At the ωB97M-V//ωB97X-D3(BJ) (ωB97X-V for some structures) level, the reactant complex of the gas-phase protonolysis Ni(acac)2 + HN(CH₃)₂ → Ni(N(CH₃)₂)(acac) + Hacac (triplet; Hacac: acetylacetone (enol), acac: acetylacetonate) (remark: not checked against measurements; a ground state's spin is unsure) shows a ΔH(298 K) relative to separated reactants of -97.4 kJ mol⁻¹. According to r2SCAN+rVV10, the reaction Sn* + 4 F* + 3 HI(g) → Sn vacancy + SnFI3(g) + 3 HF(g) at a top Sn atom (originally bonded to 6 F) on (001)-oriented SnF₄ surface (surface unit cell of 1.65 nm²) (remark: this method missed its lab check on which materials etch) has an overall reaction energy per removed atom of 2.59 eV. According to r2SCAN molecular dynamics, one impact of a neutral 50 eV Xe atom on surface-fluorinated monoclinic HfO₂(1̄11) (F areal density 18.3 nm⁻²) (normal incidence, b(F) = 1.14 Å and b(Hf) = 1.30 Å, with F 1.0 Å above and Hf 0.5 Å below the top, T_s = 0 K) (remark: not checked against measurements; one trajectory, not a mean) has an exit energy of the reflected Xe of 3.15 eV, a reflected Xe energy as a percentage of its incident energy of 6.3 %, an outgoing angle of the reflected xenon atom with respect to the surface normal of 6 ° and a scattering angle of reflected Xe relative to the incident direction of 174 °. At the harmonic transition-state theory on rev-vdW-DF2 level, SiClI₂* decomposition to SiI₂* + Cl* on the Si termination of C49-TiSi₂(021) in the a < c < b cell setting (remark: this method missed its lab check on barriers; an adsorbate has partly split; the surface itself rearranges) shows a log10 of the backward rate constant in site⁻¹ s⁻¹ at 300 °C and unit coverages of 4.4. At the r2SCAN on r2SCAN+rVV10 geometries level, an O atom (in CO; bonded to C; one of 2 alike) of the adsorbed product of the step W(CO)5* → W(CO)4* + CO* (earlier: W(CO)6 dissociates at its bond to CO) on clean Cu(111) (adsorbed at a surface density of 1.14 × 10¹⁴ per cm²) (remark: the product may have lower forms) shows a ground-state QTAIM charge of O of -1.04 e, a QTAIM charge of O in the presence of the core hole, including the hole's charge of -0.71 e and a Bader electron gain ΔN of the adsorbate in response to core ionization (overestimates the transferred charge) of 1.02. At the HSE06-D3(BJ)//r2SCAN+rVV10 level, the reaction Ti* + F* + SiH4(g) → TiH* + SiH3F(g) at a top Ti atom (originally bonded to 4 O and 2 F) on anatase TiO₂(101) after fluorination to 10.3 F nm⁻² (surface unit cell of 1.16 nm²) (remark: not checked against measurements; a state may be metastable) shows an energy of reaction for ligand uptake of 0.61 eV. According to PW6B95-D3(BJ)//ωB97X-D3(BJ), the gas-phase protolysis Ti(CH3CH(CH3)O)4 + HCOOH → Ti(CH3CH(CH3)O)3(HCOO) + CH3CH(CH3)OH (remark: the same calculation in ωB97M-V missed its lab check on activation energies; the saddle lies below the separated products) has an activation enthalpy ΔH‡ at 298 K for the singlet pathway from isolated reactants of -61.5 kJ mol⁻¹. According to rev-vdW-DF2, the surface reaction AlH₂I* → AlHI* + H* over η2-CuAl(001) (Al/Cu termination, b < c < a setting) (remark: this method missed its lab check; a lower path, on which other bonds change too, may exist; the barrier may be too low, as DFT didn't follow the whole path) has an activation energy (E_a) relative to the adsorbed reactant state of 0.75 eV and a transition-state energy relative to the gas-phase reactant of -1.46 eV. At the rev-vdW-DF2 with HSE06 band edges level, Ni on the As site in α-As₂Te₃ (space group #12) (at the 4i position with 6 Te nearest neighbours, average bond length 2.88 Å, with elemental reservoirs) (remark: not checked against measurements) shows a formation energy with the Fermi level at midgap of 0.06 eV and a most stable charge state with the Fermi level at midgap of 1 e. At the transition-state theory on r2SCAN on r2SCAN+rVV10 geometries level, one H2 molecule in WO₃ glass (remark: not checked against measurements; a learned potential made the glass; its cells are open ones, with large voids; may be far too high, as there is hardly a barrier; uncertain by an order of magnitude or more; a real film may be far more permeable; in some cells a lower path may be missing, or the top is approximate, as no saddle converged) shows a base-10 logarithm of the dilute-gas permeability P in mol/(m s Pa) at 25 °C, median across 3 cells of -11.9, a base-10 logarithm of the dilute-gas permeability P in mol/(m s Pa) at 200 °C, median across 3 cells of -11.6 and a base-10 logarithm of the dilute-gas permeability P in mol/(m s Pa) at 400 °C, median across 3 cells of -11.4. According to CCSD(T)//ωB97X-D3(BJ), the gas-phase dissociative electron attachment e⁻ + Zr(NH2)3(NMe2) → Zr(NH2)2(NMe2)⁻ + NH2 (remark: not checked against measurements) has a thermodynamic energy threshold E_thr at 0 K of 3.93 eV. At the harmonic transition-state theory on RPBE//rev-vdW-DF2 level, the reaction PtCl2(CO)2* + H* → PtCl(CO)2* + HCl* on Si-terminated PtSi(011) (axes b < a < c) precovered with 2.5 H per nm² (1.58 nm² cell) (remark: a pose with a barely broken bond is lower; an adsorbed state may be short-lived; it may split as it lands; the barrier may be too high, as the path starts above the reactants' lowest state; may be too fast, as any rise to the separated fragments isn't counted) shows a log10 of the site-normalized forward rate constant in s⁻¹ at unit coverages, 200 °C of 2.3, a log10 of the site-normalized forward rate constant in s⁻¹ at unit coverages, 300 °C of 4.2 and a log10 of the site-normalized forward rate constant in s⁻¹ at unit coverages, 400 °C of 5.5. At the RPBE level, Mg substituting for Si at the coincidence interface of Si-terminated CoSi2(111) with N-terminated WC-type TaN(0001) (one solute atom per 0.86 nm², matched at 7:12 surface cells, rotated by 10.9°, TaN strained by -2.2% and -2.2%) (remark: the same calculation in r2SCAN missed its lab check; an idealized interface, with no sites tried inside the TaN; a lower structure may exist; the clean interface may be only metastable; the conductor would break within itself first; the fracture surfaces are metastable) shows a free-surface minus interface segregation energy per solute atom (Rice-Wang, negative = embrittling), with the solute on the CoSi₂ fracture surface of 0.36 eV. At the rev-vdW-DF2 level, an ordered monolayer of the carboxylic acid C12H22O2 (R-COOH → RCOO* + ½ H2, R = undec-10-enyl) on clean W(110) (1-molecule cell, 4.72 molecules/nm²) (remark: this kind of calculation missed its lab check; a carboxylate has bent over, and binds through its carbon too) shows a SAM thickness (uncoated surface's top atom to molecules' top atom, H atoms excluded) of 13.3 Å. At the LAK on r2SCAN geometries level, an In atom (bonded to 6 O; 3.61 Å from the defect) at interstitial H (charge -1; as H on metal; nearest metals Ga at 1.6 Å, In at 2.1 Å, Ga at 3.0 Å, Ga at 3.1 Å and Ga at 3.4 Å) in amorphous In-Ga oxide (In:Ga = 2:1) (remark: such values missed their lab check, which had only other elements; a learned potential made the glass; usually not the lowest form at this charge) shows a quadrupole coupling constant C_Q of ¹¹⁵In of -179 MHz. At the HSE level, the Li-B pair (Liᵢ–B_{Si}) in α-quartz SiO₂ (space group #154) (charge -1, spin 1/2, about C1 symmetry, nucleus: Si with 4 O at 1.66 to 1.75 Å and 1 Li at 2.60 Å, with the most spin) (remark: this charge is never the stable one; the isotropic part lacks core polarization) shows an isotropic HFCC of ²⁹Si of -737 MHz and a b(²⁹Si) (A∥ = a + 2b) of -34.8 MHz. At the DD-PBE0 on HSE06 geometries level, the Mg-Be pair (Mg_{Ga}–Be_{Ga}) in beta-Ga₂O₃ (charge -1, spin 1/2, on the Ga site with 4 O at a mean 1.84 Å and the Ga site with 6 O at a mean 2.00 Å, about C1 symmetry, nucleus: Ga with 4 O at 1.83 to 1.86 Å, 3.36 Å from the atom with the most spin) shows a nuclear quadrupole coupling constant (NQCC) of gallium-69 of -17.3 MHz and an atomic spin population (Voronoi partitioning) of -0.001 electrons. At the DD-PBE0 on HSE06 geometries level, the Si-Al pair (Si_{Ge}–Al_{Ge}) in α-quartz GeO₂ (space group #152) (charge 0, spin 1/2, about C1 symmetry, nucleus: O with 1 Al at 1.72 Å and 1 Ge at 1.72 Å, 2.68 Å from the atom with the most spin) (remark: HSE06, which gave the structure, may spread the hole too far) shows a ¹⁷O Fermi contact term of -14.2 MHz, an axial component of the ¹⁷O hyperfine tensor, (A∥ − A_iso)/2 of -12.7 MHz, a ¹⁷O quadrupolar coupling constant C_Q of -5.92 MHz and an atomic spin population (Voronoi partitioning) of 0.071 electrons. At the ωB97M-V/SMD//B3LYP-D4 level, the aqueous cleavage of the Ga-O bond of Ga(OH)2(H2O)-OZn(OH)(H2O)2 (a cluster model of an oxide of In, Ga, Zn or Sn, such as IGZO or ITO) by HF (3 further explicit waters, etchant at 1 mol/L, a path on which the metal first binds the new group) (remark: this method missed its lab check; includes the metal's uptake of water; the metal may hold too few waters; forms with a further bridge, which can be much lower, were left out) shows a Gibbs energy change ΔG for forming the prereaction complex from the separated reactants at 25 °C of -40.0 kJ mol⁻¹, a first transition-state free energy referenced to the reactants at infinite separation (gallium–fluorine bond formation, 25 °C) of -15.0 kJ mol⁻¹, a ΔG(INT) relative to isolated reactants (bond unbroken, new metal-bound group other than H₂O, T = 25 °C) of -34.0 kJ mol⁻¹ and a ΔG_TS2 relative to the free reactants (Ga-O breaking, T = 25 °C) of -3.9 kJ mol⁻¹. At the r2SCAN+rVV10 level, a Si atom (in Cl2Si; bonded to 2 Cl, and to Cl and Si of the surface) of reacted SiCl2 (turned into Cl3Si (with Cl from the slab, on Si)) on silicon (100) surface in the 2×1 reconstruction with one chlorine atom bonded to each dimer atom (adsorbed at a surface density of 0.85 × 10¹⁴ per cm²) (remark: other products may be lower) shows a bonded Si–Cl distance of 2.03 Å, an adsorbate–surface Si–Cl bond length of 2.05 Å, a distance from Si to the surface Si atom it is bonded to of 2.35 Å and a perpendicular height above the outermost heavy atom of the adsorbate-free substrate of 0.3 Å. At the rev-vdW-DF2 level, an ordered monolayer of the alkyne C6H10 (R-C≡CH → RCC* + ½ H2, R = butyl) on clean Ta(110) (remark: not checked against measurements; a small difference, which magnifies errors) shows a differential reaction energy per molecule from 3.72 to 4.35 molecules/nm² (negative = favorable) of -4.4 eV and a differential reaction energy per molecule from 4.35 to 5.21 molecules/nm² (negative = favorable) of -3.0 eV. According to rev-vdW-DF2//r2SCAN+rVV10, the reaction Zr(HCOO)2* + F* + HCOOH(g) → Zr(HCOO)3* + HF(g) at the added Zr atom (originally bonded to 6 F) on (100) surface of β-ZrF₄ with one ZrF₄ unit added (surface unit cell of 1.54 nm²) (remark: not checked against measurements) has an energy of reaction for ligand uptake of -0.08 eV. At the r²SCAN level, an O atom (bonded to 1 In, 1 Ga and 1 Zn; 3.20 Å from the defect) at an O vacancy holding one H (charge -1; as H on metal; the missing O was bonded to 2 Ga and 1 Zn; nearest metals Ga at 1.5 Å, Ga at 1.6 Å, Zn at 2.0 Å, Ga at 3.5 Å and Zn at 3.5 Å) in amorphous indium gallium zinc oxide with an atomic ratio of In:Ga:Zn = 1:3:2 (remark: not checked against measurements; a learned potential made the glass; metals trap two of the electrons, and in HSE06 such forms are almost never as stable as charge +1; without the cell's charged background, about 0.2 eV higher per unit of positive charge; with the core hole its sign may differ) shows an initial-state ΔBE(O 1s) vs. the O mean in the defect-free film of -0.55 eV and an initial-state O 1s core-level binding energy shift relative to the same atom in the defect-free structure of -0.03 eV. At the r2SCAN ΔSCF on r2SCAN+rVV10 geometries level, a C atom (in a molecule with no bond to the surface; bonded to 2 O and C) of intact adsorbed tBuCOOH on β-Si₃N₄(0001) (6.0 NH₂/nm², 6.0 NH/nm²) (adsorbed at a surface density of 0.67 × 10¹⁴ per cm²) (remark: not checked against measurements; less sure, as electrons probably drifted into a level that the hole pulls down) shows a core-level C 1s binding-energy shift (relative to C bonded to 2 O and C in gaseous tBuCOOH) of -2.12 eV and a final-state (screening) part of the C 1s shift (relative to C bonded to 2 O and C in gaseous tBuCOOH) of -1.15 eV.